First-principles data

Within HLE17, tetragonal MgPb4Se4Te [#107] is found to have a calculated band gap of 1.1 eV.

Within DFT (PBEsol), vacancy-ordered double perovskite Cl6Cs2Te is found to have a mass density of 3.549 g/cc, an average nearest-neighbour interatomic distance of 2.799 Å, a lattice parameter a of 10.43 Å and an average distance from the Cs site to its 12 nearest neighbors of 3.688 Å. Experiment gives it a density of 3.5 g/cm³ and a = 10.447 Å (cubic, X-ray diffraction).

MgSnSTe [Amm2] was studied in vdW-DF-cx, where its calculated band gap equals 0.0 eV.

tetragonal GeNdPt2Si [#107] (+3.6% shear, axes [001] and [100]) was studied in DFT (PBEsol) (remark: doubtful: the average over energy may be far from the value at the Fermi level itself, and can even change the other way), where its electronic density of states near the Fermi level (within about 0.2 eV) equals 1.570 states/eV per atom.

monoclinic AlGaNi3Zn2 [#12] was studied in vdW-DF-cx, where its electronic density of states near the Fermi level (within about 0.2 eV) equals 0.510 states/eV per atom.

Within DFT (PBEsol), trigonal MnO2Pb2SSeZn [#156] is found to have a formation enthalpy of -0.9 eV/atom.

Within SCAN0, monoclinic CH4N2S [#14] is found to have a calculated band gap of 6.5 eV.

trigonal BrCa2H3 [#164] (uniaxial strain ε = +1.6% along [0001]) was studied in DFT-LDA, where its V/N equals 14 Å^3/atom.

Within r2SCAN meta-GGA, tetragonal OPU [#129] (remark: doubtful) is found to have a lowest zone-center optical phonon frequency (negative if imaginary) of 84.48 cm-1.

Within HSEsol, Ag5Pt4Ni [Pmmm] (on the lattice of Co5Pt4Ni) is found to have a calculated band gap of 0.0 eV.

Within SOGGA, cubic Au3Ir [#221] is found to have a formation enthalpy of 0.4 eV/atom.

rhombohedral B6CaO12Pb2 [#148] was studied in rev-vdW-DF2, where its hole effective mass (harmonic mean over directions) equals 1.552 m₀.